{"formula": "SiH4* → SiH3* + H* on Co/Si-terminated CoSi(100) with 3.4 preadsorbed CH2CHCH2 per nm²", "case": "periodic surface cell of 1.17 square nanometres", "xc": "r2SCAN+rVV10//rev-vdW-DF2", "remark": "the same calculation in rev-vdW-DF2 missed its lab check on clean surfaces' barriers; the layer rearranges into a higher form than its reference, and a lower one may exist; the slab's lower magnetic state isn't used", "reverse activation barrier from the separately adsorbed products [eV]": 0.53, "energy of the transition state relative to the gas-phase reactant [eV]": -0.86}
{"formula": "alpha-quartz GeO2", "case": "Al replacing Ge, overall spin moment 1 μB when the defect charge is 0, 0 μB when it is -1", "xc": "DD-r2SCAN", "remark": "such values missed their lab check", "relaxation energy (charge 0, from the geometry of charge -1) [eV]": 1.29, "Huang Rhys factor (charge 0, from the geometry of charge -1)": 33, "effective phonon energy (charge 0, along the 0/-1 configuration coordinate) [meV]": 33, "relaxation energy (charge -1, from the geometry of charge 0) [eV]": 1.63, "Huang Rhys factor (charge -1, from the geometry of charge 0)": 35, "effective phonon energy (charge -1, along the 0/-1 configuration coordinate) [meV]": 42}
{"formula": "NbB2", "sg": "P6/mmm", "case": "Fe hopping between interstitial positions", "xc": "RPBE on r2SCAN geometries", "remark": "not checked against measurements", "migration barrier (within the (001) plane) [eV]": 2.02, "migration barrier (in all three dimensions) [eV]": 2.54, "solution energy at the highest saddle (against bulk Fe) [eV]": 6.90, "energy of the true interstitial above the lowest form, where it takes a host atom's site [eV]": 1.78, "migration barrier as a true interstitial, never resting on a host atom's site [eV]": 0.25}
{"formula": "Ti", "sg": "P63/mmc", "case": "Ru migration by the vacancy mechanism, on Ti's site, paired with a vacancy of Ti", "xc": "PBEsol on r2SCAN geometries", "remark": "not checked against measurements", "solute-vacancy binding energy (positive if they attract) [eV]": 0.27}